Calculated properties

a mean-field microkinetic model on r²SCAN+rVV10//rev-vdW-DF2 (worse than guessing on published processes) run on Ir(C2H4)2(acac)/NH3 thermal ALD process for Ir on Ir(100), doses: 10 Pa for 2 s then 100 Pa for 10 s, with 5 s purges, acac: acetylacetonate (remark: this model missed its lab check; the precursor already loosens a ligand as it lands; the model has no sink for the precursor's carbon, so any that stays limits growth; saturation is unsure, as dense layers rebuild the surface; self-limited growth) finished: net Ir growth per cycle (400 °C) = 0.25 atoms/nm²
a mean-field microkinetic model on optB88-vdW//rev-vdW-DF2 (worse than guessing on published processes) run on thermal ALD of IrSi on Si-terminated IrSi(011) (axes b < a < c) from Ir(CH2CHCH2)(CO)3, then SiH2Cl2, doses: 10 Pa for 2 s then 100 Pa for 10 s, with 5 s purges (remark: this model missed its lab check; growth from the precursor alone may be false; the model has no sink for the precursor's carbon, so any that stays limits growth; no growth of IrSi, with solid C favoured; that may be false, as this functional puts deposition too far uphill) finished: net Ir growth per cycle (200 °C) = 0.085 atoms/nm², net Si growth per cycle (200 °C) = 0.00 atoms/nm²